DFT results

Task: estimate the DFT (r2SCAN) result for LaNiCuIn5 [Imm2].
Answer: avg. Bader charge (La) 1.49 e, avg. Bader charge (Ni) -0.64 e, avg. Bader charge (Cu) -0.55 e and avg. Bader charge (In) -0.06 e

Task: estimate the r2SCAN+rVV10 result for La4Bi2PTe [P2/m].
Answer: avg. Bader charge (La) 1.58 e, avg. Bader charge (Bi) -1.56 e, avg. Bader charge (P) -1.82 e and avg. Bader charge (Te) -1.37 e

Task: estimate the DFT (r2SCAN) result for Ta14AuS2 [R-3].
Answer: avg. Bader charge (Ta) 0.37 e, avg. Bader charge (Au) -1.87 e and avg. Bader charge (S) -1.64 e

Task: estimate the r2SCAN+rVV10 result for PtTeCl [P4_2/mmc].
Answer: avg. Bader charge (Pt) -0.07 e, avg. Bader charge (Te) 0.52 e and avg. Bader charge (Cl) -0.45 e

Q: What does DFT (r2SCAN) give for Ca6Mg3Zn [P2_1/m]?
A: The avg. Bader charge (Ca) is 1.15 e, the avg. Bader charge (Mg) is -1.57 e and the avg. Bader charge (Zn) is -2.21 e.

Task: estimate the r2SCAN+rVV10 result for C15H21Br3 [R3].
Answer: avg. Bader charge (C) -0.01 e, avg. Bader charge (H) 0.03 e and avg. Bader charge (Br) -0.21 e

Q: What does DFT (r2SCAN) give for BaMgGa2 [P2_1/m]?
A: The avg. Bader charge (Ba) is 1.21 e, the avg. Bader charge (Mg) is 1.44 e and the avg. Bader charge (Ga) is -1.32 e.

Q: What does r2SCAN+U give for Ba3Fe2SnO9 [P-3m1]?
A: The avg. Bader charge (Ba) is 1.58 e, the avg. Bader charge (Fe) is 1.95 e, the avg. Bader charge (Sn) is 2.53 e and the avg. Bader charge (O) is -1.24 e.

Task: estimate the DFT (r2SCAN) result for ScMnZn4 [F-43m].
Answer: avg. Bader charge (Sc) 1.50 e, avg. Bader charge (Mn) 0.30 e and avg. Bader charge (Zn) -0.45 e

Task: estimate the DFT (r2SCAN) result for Ca4HfTa3N8 [R-3m].
Answer: avg. Bader charge (Ca) 1.38 e, avg. Bader charge (Hf) 2.28 e, avg. Bader charge (Ta) 2.34 e and avg. Bader charge (N) -1.85 e

Q: What does DFT (r2SCAN) give for Sr4V2O4(Se2O5)(SeO3)4 [Fdd2]?
A: The avg. Bader charge (Sr) is 1.70 e, the avg. Bader charge (V) is 2.28 e, the avg. Bader charge (Se) is 2.08 e and the avg. Bader charge (O) is -1.13 e.

Task: estimate the r2SCAN+rVV10 result for C6H13Cl2NO2PtS [P-1].
Answer: avg. Bader charge (N) -0.56 e, avg. Bader charge (H) 0.12 e, avg. Bader charge (Pt) 0.56 e, avg. Bader charge (C) 0.03 e, avg. Bader charge (O) -1.03 e and avg. Bader charge (S) 1.38 e

Task: estimate the DFT (r2SCAN) result for Y3CP [Cmcm].
Answer: avg. Bader charge (Y) 1.54 e, avg. Bader charge (C) -2.40 e and avg. Bader charge (P) -2.11 e

Q: What does DFT (r2SCAN) give for CaAu4Ga2Al [R-3m]?
A: The avg. Bader charge (Ca) is 1.45 e, the avg. Bader charge (Au) is -1.07 e, the avg. Bader charge (Ga) is 0.42 e and the avg. Bader charge (Al) is 1.98 e.

Task: estimate the DFT (r2SCAN) result for half-Heusler ScPtSb.
Answer: avg. Bader charge (Sc) 1.65 e, avg. Bader charge (Pt) -1.59 e and avg. Bader charge (Sb) -0.06 e

Q: What does r2SCAN+rVV10 give for C10H12Cl2CuO6 [C2/c]?
A: The avg. Bader charge (Cu) is 1.31 e, the avg. Bader charge (H) is 0.12 e, the avg. Bader charge (C) is 0.46 e, the avg. Bader charge (O) is -1.16 e and the avg. Bader charge (Cl) is -0.21 e.

Q: What does r2SCAN+rVV10 give for La8As4Se3S [R-3m]?
A: The avg. Bader charge (La) is 1.62 e, the avg. Bader charge (As) is -1.78 e, the avg. Bader charge (Se) is -1.45 e and the avg. Bader charge (S) is -1.50 e.

Task: estimate the DFT (r2SCAN) result for Ba3(PO4)2 [P2_1/c].
Answer: avg. Bader charge (Ba) 1.67 e, avg. Bader charge (P) 3.85 e and avg. Bader charge (O) -1.59 e

Task: estimate the DFT (r2SCAN) result for LaBiGeO5 [Pbca].
Answer: avg. Bader charge (La) 2.23 e, avg. Bader charge (Bi) 1.95 e, avg. Bader charge (Ge) 2.44 e and avg. Bader charge (O) -1.32 e

Q: What does r2SCAN+rVV10 give for Na3Ce2AcS6 [C2/m]?
A: The avg. Bader charge (Na) is 0.87 e, the avg. Bader charge (Ce) is 1.87 e, the avg. Bader charge (Ac) is 2.04 e and the avg. Bader charge (S) is -1.40 e.

Q: What does DFT (r2SCAN) give for BaTm2O4 [Pnma]?
A: The avg. Bader charge (Ba) is 1.51 e, the avg. Bader charge (Tm) is 2.16 e and the avg. Bader charge (O) is -1.46 e.

Task: estimate the DFT (r2SCAN) result for AuZn13 [C2/m].
Answer: avg. Bader charge (Au) -1.03 e and avg. Bader charge (Zn) 0.08 e

Q: What does r2SCAN+rVV10 give for La4SnSbN [Cmcm]?
A: The avg. Bader charge (La) is 1.40 e, the avg. Bader charge (Sn) is -1.98 e, the avg. Bader charge (Sb) is -1.85 e and the avg. Bader charge (N) is -1.78 e.

Q: What does r2SCAN+rVV10 give for Fr2(OH)Br [P2_1/m]?
A: The avg. Bader charge (Fr) is 0.84 e, the avg. Bader charge (O) is -1.34 e, the avg. Bader charge (H) is 0.49 e and the avg. Bader charge (Br) is -0.84 e.